Simulation summary

DFT-LDA gives MnSbS2Br (C2/m) (-3% biaxial strain in the (001) plane, other dimensions held) a largest spin moment on one atom of 4.602 μB, an energy relative to the unstrained cell of 17.74 meV/atom and a mean in-plane stress, positive in tension of -4.766 GPa. DFT (r2SCAN) gives beta-Nb2C (P-31m) (+1.12% shear strain between [11-20] and [1-100]) a mean distance to the nearest neighbour of 2.182 Å, a shortest distance from Nb to its first shell of neighbours of 2.178 Å and a longest distance from Nb to its first shell of neighbours of 2.217 Å.